Computed values

[PET-OMat-S (machine-learned potential)] CoMn2O6Ti (R3): volume = 10.7 Å³/atom
[DFT (PBEsol)] AlCoRuV (P4mm): elastic stiffness constant C12 = 177.5 GPa, elastic stiffness constant C13 = 154.0 GPa, elastic stiffness constant C33 = 361.6 GPa, elastic stiffness constant C44 = 115.3 GPa, largest atomic spin magnetic moment = 0.665 μB, Poisson's ratio (Voigt–Reuss–Hill average) = 0.289
[DFT (PBEsol)] Ag3F7Hf (R3m) (remark: doubtful): direction-averaged hole mass mh (harmonic mean) = 8.572 mₑ
[EAM (force field)] FeAu9Cu2 (P4/mmm): shear modulus (VRH average) = 40.51 GPa, VRH Young's modulus = 112.3 GPa, elastic stiffness constant C11 = 196.4 GPa, elastic stiffness constant C12 = 150.0 GPa, elastic stiffness constant C13 = 149.0 GPa, elastic stiffness constant C33 = 195.0 GPa
[DFT (PBEsol)] InAlB2N4 (I-42m): total (electronic + ionic) dielectric constant = 13.6
[DFT-LDA] Cl4Os (Cmmm): largest atomic spin magnetic moment = 0.980 μB
[r2SCAN meta-GGA] Mn5CoNi (R3m), -2% biaxial strain in the (0001) plane: unit cell dimension a = 2.395 Å, c-axis length = 42.50 Å, ρ = 9.258 g/cm3, average nearest-neighbor distance ⟨dNN⟩ = 2.395 Å, shortest Co–neighbor distance in the first coordination shell = 2.395 Å, d_max from Co to its first coordination shell = 2.480 Å
[r2SCAN+D3(BJ)] 2H-NbS2, -1% uniaxial strain along [11-20]: volume = 19.0 Å³/atom
[HSEsol] Al3F4GaS4 (P3m1): computed lowest direct bandgap = 4.974 eV, direction-averaged hole mass mh (harmonic mean) = 2.007 mₑ
[CAM-B3LYP] BrClCs6O2 (Cmmm), on the lattice of Rb6O2ClBr: computed band gap = 4.92 eV
[vdW-DF3-opt2] H8NC3Cl (P21/c): direction-averaged hole mass mh (harmonic mean) = 3.425 mₑ
[r2SCANh] BaO2Zn (P3121): computed band gap = 3.69 eV